Computed values

Q: What does LDA give for a Pt-on-W substitution in scheelite strontium tungstate (space group I4₁/a) (25% Pt)?
A: The net spin moment of the cell is 2 μB and the largest spin moment on one atom is 0.478 μB.

Q: What does r2SCAN+rVV10 give for a sheet of Sn₃S₃Se₂Te (space group Cm) (2 layers) (remark: doubtful: the smearing may have much effect on the result)?
A: The calculated band gap is 0.2 eV.

Q: What does MS-PBEl give for Co₃Al (space group P6̄m2)?
A: The net moment is 1.2 μB per atom.

Task: estimate the PBEsol result for a Zr-on-La substitution (next to 3 Rh) in La₈Rh₃Co (space group R3̄m) (1 in 16).
Answer: substitution energy 0.7 eV